## Y2GdN3 [P-3m1]
DFT-r2SCAN results
calculated least direct gap: 0.60 eV

## gamma-V2LiO5
r2SCAN+U results
calculated least direct gap: 1.07 eV

## SmCeLi2Se4 [P2/m]
DFT-HSE06 results
remark: 4f levels left out
calculated least direct gap: 2.35 eV

## VLiCs2Cl6 [P-3m1]
DFT-HSE06 results
calculated least direct gap: 3.16 eV

## Ru2PdO6 [P321]
DFT-HSE06 results
calculated least direct gap: 0.95 eV

## NaGd2RuO6 [P21/c]
DFT-HSE06 results
calculated least direct gap: 2.81 eV

## Sr2GdRuO6 [C2/m]
DFT-r2SCAN results
calculated least direct gap: 1.19 eV

## MnK4As2S8 [P2/c]
DFT-HSE06 results
calculated least direct gap: 2.95 eV

## Ba4Mn3O10B [Amm2]
r2SCAN+U results
calculated least direct gap: 1.21 eV

## V4Ag3O12 [P1]
DFT-HSE06 results
calculated least direct gap: 0.81 eV

## ScPaSe4 [C2/m]
DFT-HSE06 results
calculated least direct gap: 1.96 eV
calculated band gap with spin-orbit coupling: 1.82 eV
calculated least direct gap with spin-orbit coupling: 1.90 eV

## Cs6Au2H3Cl [C2/m]
r2SCAN+rVV10 results
calculated least direct gap: 1.68 eV
calculated band gap with spin-orbit coupling: 1.51 eV

## ZrRb2Cl2F4 [C2/m]
DFT-HSE06 results
calculated least direct gap: 6.66 eV
calculated band gap with spin-orbit coupling: 6.64 eV

## PtNiLi4O6 [C2]
DFT-HSE06 results
calculated least direct gap: 2.45 eV
calculated band gap with spin-orbit coupling: 2.11 eV

## ordered Hg0.5Zn0.5S [Pmn21]
DFT-HSE06 results
calculated least direct gap: 1.48 eV
calculated band gap with spin-orbit coupling: 1.48 eV
calculated least direct gap with spin-orbit coupling: 1.48 eV

## CeMo3(BO3)4 [R32]
r2SCAN+U results
calculated least direct gap: 2.08 eV

## Co4Cu3BiO12 [Im-3]
DFT-HSE06 results
calculated least direct gap: 1.87 eV
calculated band gap with spin-orbit coupling: 1.69 eV
calculated least direct gap with spin-orbit coupling: 1.84 eV

## Np2TlK3S6 [C2/m]
DFT-HSE06 results
calculated least direct gap: 1.53 eV

## β-Ba3Ge4 [P42/mnm]
DFT-HSE06 results
calculated least direct gap: 0.37 eV
calculated band gap with spin-orbit coupling: 0.31 eV
calculated least direct gap with spin-orbit coupling: 0.36 eV

## Cs2TlTcCl6 [Fm-3m]
DFT-HSE06 results
calculated least direct gap: 2.03 eV

## MgErRbCl6 [P-31c]
DFT-HSE06 results
remark: 4f levels left out
calculated least direct gap: 6.95 eV

## BaSbP2O8 [P-3]
DFT-r2SCAN results
calculated least direct gap: 0.67 eV
calculated band gap with spin-orbit coupling: 0.45 eV

## Mo3FeLiRb2O12 [Pnma]
r2SCAN+U results
calculated least direct gap: 2.98 eV

## VAg2O3F [P21/c]
DFT-HSE06 results
calculated least direct gap: 2.94 eV
calculated band gap with spin-orbit coupling: 2.91 eV